## Ta3Mo5 [Imm2], at 8 GPa
PBEsol results
DOS within ~0.2 eV of EF: 0.473 states/eV per atom

## stannous telluride (SnTe) [P63/mmc]
PBEsol results
DOS within ~0.2 eV of EF: 0.199 states/eV per atom
average Fermi velocity: 6.667 10⁵ m/s

## Hf3Pd2Al3 [P-62m], -3% uniaxial strain along [1-100], other dimensions held
PBEsol results
DOS within ~0.2 eV of EF: 0.539 states/eV per atom
E(ε) − E(0): 10.56 meV per atom
applied uniaxial stress (σ > 0 for tension): -6.457 GPa

## Hg4Ag5 [I4/mmm]
OFR2 results
DOS within ~0.2 eV of EF: 0.287 states/eV per atom

## Mg2Sc2Pt3 [R-3m], +3% biaxial strain in the (0001) plane, other dimensions held
TPSS results
DOS within ~0.2 eV of EF: 0.580 states/eV per atom

## Y2ZrO2 [I4/mmm], on the lattice of La2ZrO2
PBEsol+U+SOC results
DOS within ~0.2 eV of EF: 1.064 states/eV per atom

## NbMoRuPt [F-43m]
vdW-DF3-opt1 results
DOS within ~0.2 eV of EF: 1.119 states/eV per atom
average Fermi velocity: 3.213 10⁵ m/s

## V2ReS6 [Cm], -1.5% uniaxial strain along [010]
r²SCAN+rVV10 results
DOS within ~0.2 eV of EF: 0.410 states/eV per atom
E(ε) − E(0): 2.558 meV per atom
applied uniaxial stress (σ > 0 for tension): -3.195 GPa

## Ca3Au2AgTl3 [P-62m], +3% biaxial strain in the (0001) plane, other dimensions held
PBEsol results
remark: doubtful
DOS within ~0.2 eV of EF: 0.555 states/eV per atom
E(ε) − E(0): 16.35 meV per atom

## Mg5Zr4 [I4/mmm], -1% biaxial strain in the (110) plane
PBEsol results
DOS within ~0.2 eV of EF: 0.741 states/eV per atom
E(ε) − E(0): 1.236 meV per atom
average in-plane stress (tensile positive): -0.949 GPa

## Nb2Ga3 [Cmcm], on the lattice of Hf2Ga3
PBEsol results
DOS within ~0.2 eV of EF: 0.627 states/eV per atom

## La5Cu4Al [P4/mmm]
PBEsol results
remark: doubtful
DOS within ~0.2 eV of EF: 0.877 states/eV per atom